Formula; Space group; Method; Vibrational free energy F_vib at T = 50 K [meV atom⁻¹]; Vibrational free energy F_vib at T = 100 K [meV atom⁻¹]; Vibrational free energy F_vib at T = 200 K [meV atom⁻¹]; Vibrational free energy F_vib at T = 298 K [meV atom⁻¹]; Vibrational free energy F_vib at T = 600 K [meV atom⁻¹]; Vibrational free energy F_vib at T = 1000 K [meV atom⁻¹]
tetragonal Ca1 Pt1 Si3; No. 107; r2SCAN meta-GGA; 40; 38; 23; -1; -118; -330
Nb4N5; I4/m; r2SCAN meta-GGA; 69; 68; 60; 45; -37; -201
tetragonal H4 Na2 Pd1; No. 139; r2SCAN meta-GGA; 122; 119; 109; 92; 13; -137
rhombohedral Al17 Mg2; No. 166; r2SCAN meta-GGA; 38; 35; 19; -6; -127; -345